[DFT (r2SCAN)] O dangling bond (backed by one Si) near the interface of SiO2 on Si(001), 3.8 Å into the amorphous SiO2 from interface 1, total charge 0, reaction: O-H + H′2 → O-H′ + HH′ (remark: one path at one site in one model; the reactants have a lower arrangement; the same calculation in HSE06 missed its lab check): E_a (forward) = 2.73 eV, ΔE = E_final − E_initial = -0.07 eV
[r2SCAN+rVV10] a C dangling bond (backed by three C, a C on a Si site of the top layer) near the interface of SiO2 on the polar faces of 4H-SiC (model 4), 0.9 Å into the 4H-SiC from interface 1, the Si face, (0001), of 4H-SiC against SiO2, total charge 0, reaction: C-H + HF → C-F + H2 (remark: one path at one site in one model; an end point may not be fully relaxed; more than one step, with one saddle converged; a lower spin state wasn't relaxed; not checked against measurements): E_a (forward) = 3.93 eV, activation energy of the reverse reaction = 2.97 eV